[ωB97M-V without VV10//ωB97X-D3(BJ)] gaseous V(vinyl)Cl3, name: trichloro(vinyl)vanadium (remark: not checked against measurements): α_iso (static, electronic) = 16.3 Å3
[ωB97M-V without VV10//ωB97X-D3(BJ)] gaseous Zr(iPr)(OMe)3, name: isopropyltrimethoxozirconium (remark: not checked against measurements): α_iso (static, electronic) = 20.3 Å3
[ωB97M-V without VV10//ωB97X-D3(BJ)] gaseous Ga(iPr), name: isopropylgallium (remark: not checked against measurements): α_iso (static, electronic) = 11.8 Å3
[ωB97M-V without VV10//ωB97X-D3(BJ)] gaseous BH3, name: borane (remark: not checked against measurements): α_iso (static, electronic) = 2.60 Å3
[ωB97M-V without VV10//ωB97X-D3(BJ)] gaseous AlCpCl, name: chloro(cyclopentadienyl)aluminium (remark: not checked against measurements): α_iso (static, electronic) = 14.6 Å3
[ωB97M-V without VV10//ωB97X-D3(BJ)] gaseous SiCl2(SMe2), name: dichloro(dimethyl sulfide)silicon (remark: not checked against measurements): α_iso (static, electronic) = 16.2 Å3
[ωB97M-V without VV10//ωB97X-D3(BJ)] gaseous MoSCl, name: chlorosulfidomolybdenum (remark: not checked against measurements): α_iso (static, electronic) = 12.1 Å3
[ωB97M-V without VV10//ωB97X-D3(BJ)] gaseous HfCp(NH2)3, name: triamido(cyclopentadienyl)hafnium (remark: not checked against measurements): α_iso (static, electronic) = 17.7 Å3
[ωB97M-V without VV10//ωB97X-D3(BJ)] gaseous CH2NHMe, name: methylaminomethyl radical (remark: not checked against measurements): α_iso (static, electronic) = 6.07 Å3
[ωB97M-V without VV10//ωB97X-D3(BJ)] gaseous Mg(NCO)2, name: bis(isocyanato)magnesium (remark: not checked against measurements): α_iso (static, electronic) = 8.88 Å3
[ωB97M-V without VV10//ωB97X-D3(BJ)] gaseous SeCl, name: selenium monochloride (remark: not checked against measurements): α_iso (static, electronic) = 6.27 Å3
[ωB97M-V without VV10//ωB97X-D3(BJ)] gaseous Pt(C2H4)(CO)3, name: tricarbonyl(ethylene)platinum (remark: not checked against measurements): α_iso (static, electronic) = 16.0 Å3